DFT results

crystal & symmetry & system & functional & remark & result \\
\hline
alpha-cristobalite SiO$_{2}$ (101) surface carrying 4.9 × 10¹⁴ single silanols/cm² & - & band of the Si-O stretch of OH bonded to Si (2 modes per cell) at the reacting site after the step O-HfBr3* + NH3 → O-HfBr2(NH2)* + HBr (earlier: HfBr4 binds at O-H and loses Br as HBr), 1.6 nm² surface cell & rev-vdW-DF2 & such values missed their lab check in r2SCAN+rVV10; the product may have lower forms & harmonic wavenumber (intensity-weighted mean) 942 cm-1 \\
(110)-oriented silicon with hydrogen surface termination outside the reaction site & - & band of the symmetric B-Cl stretch of Cl bonded to B (mixed with the Si-B stretch of B bonded to two Cl and Si; the higher in wavenumber of 2 such; one mode per cell) at the reacting site after the step BCl3(g) → BCl2* + Cl* (at two bonded surface atoms (bare Si and bare Si)), 1.3 nm² surface cell & rev-vdW-DF2 & the product may have lower forms & harmonic wavenumber 817 cm-1 \\
wurtzite GaN & P63mc & Fe on Ga's site next to Mg on Ga's site, charge 0, Cs symmetry, local vibrational mode: the 2nd highest of 3, in a phonon gap & PBEsol at r2SCAN's lattice & its lab check passed, but had no case like this & harmonic wavenumber 359 cm-1 \\
adsorbate-free Ir(111) & - & band of the up-and-down vibration of H bonded to three Ir (one mode per cell) at the reacting site before the step F* + H* → HF (earlier: HF dissociates at a bond to H), 1.0 nm² surface cell & r2SCAN+rVV10 & such values missed their lab check in r2SCAN+rVV10 & harmonic wavenumber 1162 cm-1; harmonic wavenumber with D in place of H 822 cm-1 \\
hydroxylated m-HfO$_{2}$(001) (7.6 μ-OH per nm²) & - & band of the bend of OH bonded to two Hf (the highest in wavenumber of 4 such; 2 modes per cell) at the reacting site after the step O-H* + O-HfCl3* → (O)2HfCl2* + HCl (earlier: HfCl4 binds at O-H and loses Cl as HCl; one surface proton had also moved), 1.1 nm² surface cell & PBEsol & such values missed their lab check in r2SCAN+rVV10; the product may have lower forms & harmonic wavenumber (intensity-weighted mean) 1174 cm-1 \\
Ru(0001), with a quarter layer of O in hcp hollows (2×2) & - & band of the antisymmetric Ru-O stretch of O bonded to three Ru and Ti (one mode per cell) at the reacting site after the step TiCl4 → TiCl3* + Cl*, 1.0 nm² cell & PBEsol & such values missed their lab check in r2SCAN+rVV10; the product may have lower forms & harmonic wavenumber 331 cm-1 \\
amorphous InGaZnO$_{4}$ surface carrying 6.9 × 10¹⁴ OH/cm² & - & band of the Si-O stretch of O bonded to Ga and Si (mixed with the Ga-O stretch of O bonded to Ga and Si; 2 modes per cell) at the reacting site after the step O-H* + O-SiMe2(NMe2)* → (O)2SiMe2* + HNMe2 (earlier: SiMe2(NMe2)2 binds at O-H and loses NMe2 as HNMe2), 1.2 nm² surface cell & rev-vdW-DF2 & such values missed their lab check in r2SCAN+rVV10; one small patch, and a learned potential made the glass; the product may have lower forms & harmonic wavenumber (intensity-weighted mean) 912 cm-1 \\
hydroxylated α-Al2O3(0001), with 15.3 bridging OH per nm² & - & loss peak (mostly the O-H stretch of weakly hydrogen-bonded OH bonded to two Al) in the infrared difference spectrum (after less before, reacting groups only, field normal to the surface, 20 cm-1 line width) of the step O-SiMe3* + Al2Me6 → O-Al2Me5* + SiMe4 (earlier: SiMe3(NMe2) binds at O-H and loses NMe2 as HNMe2), 1.4 nm² cell & r2SCAN+rVV10 & such values missed their lab check in r2SCAN+rVV10; the product may have lower forms & harmonic wavenumber 3889 cm-1 \\